DFT results

Calculations on the nitrogen-hydrogen pair (N_O–H_i) in β-Ga2O3 (on the O site with 3 Ga neighbours at a mean 1.87 Å, net spin 1 μB at charge +1 and 0 μB at charge 0, in a metastable form at charge 0) with DD-r2SCAN (remark: one charge is never the lowest (negative U); the host also self-traps holes; such values missed their lab check) yield a vertical emission energy if radiative (hole capture at charge 0) of 2.33 eV and a vertical photoionization energy (hole release from charge +1) of 4.66 eV.

With HSE06 hybrid DFT, we obtain for the nitrogen-hydrogen pair (N_O–H_i) in bixbyite In2O3 (net spin 1 μB at charge +3 and 0 μB at charge +2, in a metastable form at charge +2) (remark: it has rearranged away from the named sites; one charge is never the lowest (negative U); a lower electronic state was found; the pair isn't bound at some charges; the host also self-traps holes; such energies were too low in their lab check) a vertical emission energy if radiative (hole capture at charge +2) of 0.07 eV.

Calculations on Ta on Hf's site next to interstitial H in monoclinic HfO2 (P21/c) (net spin 1 μB at charge +1 and 0 μB at charge 0, in a metastable form at charge +1) with r2SCAN meta-GGA (remark: one charge is never the lowest (negative U); the host also self-traps holes; such energies were too low in their lab check) yield a vertical emission energy if radiative (hole capture at charge 0) of 0.21 eV.

Calculations on W on Si's site in 3C-SiC (F-43m) (net spin 0 μB at charge +2 and 1 μB at charge +1) with HISS (remark: such values missed their lab check) yield a vertical emission energy if radiative (electron capture at charge +2) of 1.15 eV, a vertical photoionization energy (electron release from charge +1) of 1.88 eV, a vertical emission energy if radiative (hole capture at charge +1) of 0.87 eV and a vertical photoionization energy (hole release from charge +2) of 1.61 eV.

Calculations on As on Zr's site in monoclinic ZrO2 (P21/c) (net spin 1 μB at charge 0 and 0 μB at charge -1) with HISS (remark: one charge is never the lowest (negative U); the host also self-traps holes; such values missed their lab check) yield a vertical emission energy if radiative (hole capture at charge -1) of 1.17 eV and a vertical photoionization energy (hole release from charge 0) of 3.85 eV.

Calculations on substitutional vanadium on the titanium site in rutile TiO2 (net spin 1 μB at charge 0 and 2 μB at charge -1) with DD-r2SCAN (remark: depends on the cell's size; such values missed their lab check) yield a vertical emission energy if radiative (electron capture at charge 0) of 0.17 eV and a vertical photoionization energy (electron release from charge -1) of 2.28 eV.

With DD-r2SCAN, we obtain for the tantalum-hydrogen pair (Ta_Hf–H_i) in ZrHfO4 (No. 7) (net spin 0 μB at charge -2 and 1 μB at charge -3) (remark: the host also self-traps holes; such values missed their lab check) a vertical emission energy if radiative (hole capture at charge -3) of 4.68 eV and a vertical photoionization energy (hole release from charge -2) of 6.27 eV.

Calculations on Au on Al's site in alpha-Al2O3 (R-3c) (net spin 1 μB at charge -1 and 0 μB at charge -2) with r2SCAN meta-GGA (remark: such energies were too low in their lab check) yield a vertical emission energy if radiative (electron capture at charge -1) of 2.04 eV, a vertical photoionization energy (electron release from charge -2) of 5.09 eV, a vertical emission energy if radiative (hole capture at charge -2) of 2.06 eV and a vertical photoionization energy (hole release from charge -1) of 5.11 eV.

With HISS, we obtain for the lithium-fluorine pair (Li_Ga–F_i) in GaN (net spin 0 μB at charge +1 and 1 μB at charge 0) (remark: the same atoms are lower as another defect; the spin is unsure; may be a broken-symmetry spin state; such values missed their lab check) a vertical emission energy if radiative (electron capture at charge +1) of 2.28 eV and a vertical photoionization energy (hole release from charge +1) of 1.78 eV.

Calculations on the boron-vacancy pair (B_Ga–Va_As) in GaAs (net spin 0 μB at charge +3 and 1 μB at charge +2) with HISS (remark: one charge is never the lowest (negative U); such values missed their lab check) yield a vertical emission energy if radiative (electron capture at charge +3) of 1.01 eV, a vertical photoionization energy (electron release from charge +2) of 1.61 eV, a vertical emission energy if radiative (hole capture at charge +2) of 0.11 eV and a vertical photoionization energy (hole release from charge +3) of 0.71 eV.

Calculations on C on Si's site next to Te on Si's site in diamond cubic Si (Fd-3m) (net spin 1 μB at charge +1 and 0 μB at charge 0) with r2SCAN meta-GGA (remark: such energies were too low in their lab check) yield a vertical emission energy if radiative (electron capture at charge +1) of 0.40 eV, a vertical photoionization energy (electron release from charge 0) of 0.58 eV, a vertical emission energy if radiative (hole capture at charge 0) of 0.19 eV and a vertical photoionization energy (hole release from charge +1) of 0.38 eV.

Calculations on substitutional rhodium on the germanium site (Rh_Ge) in rutile GeO2 (net spin 2 μB at charge +1 and 1 μB at charge 0) with HISS (remark: such values missed their lab check) yield a vertical emission energy if radiative (electron capture at charge +1) of 3.40 eV, a vertical photoionization energy (electron release from charge 0) of 4.92 eV, a vertical emission energy if radiative (hole capture at charge 0) of 0.12 eV and a vertical photoionization energy (hole release from charge +1) of 1.64 eV.